Si2I6 as a crystalline solid, crystalline molecular solid, Pnma symmetry, primitive-cell Z = 4
functional: r2SCAN+rVV10//rev-vdW-DF2
remark: the same calculation in rev-vdW-DF2 missed its lab check on differences between like compounds; melting and decomposition are ignored
decimal logarithm of the saturated vapour pressure in Pa at 25 °C: -2.9
decimal logarithm of the saturated vapour pressure in Pa at 150 °C: 2.4
decimal logarithm of the saturated vapour pressure in Pa at 200 °C: 3.7
decimal logarithm of the saturated vapour pressure in Pa at 250 °C: 4.7
temperature at which the vapour pressure of the solid reaches 1 Torr: 415 K

reaction Ni(CH2CHCH)(Cp)* → Ni(Cp)* + CH2CHCH* on Ni-terminated δ-Ni2Si(100) (axes b < a < c)
functional: harmonic transition-state theory on r2SCAN+rVV10//rev-vdW-DF2
remark: the same calculation in rev-vdW-DF2 missed its lab check on barriers
log10 k_f(200 °C) in s⁻¹: 9.2
log10 k_f(300 °C) in s⁻¹: 9.9
log10 k_f(400 °C) in s⁻¹: 10.4
log10 of the reverse rate coefficient in s⁻¹ per surface site at 300 °C, for unit coverages of the reacting species: 10.4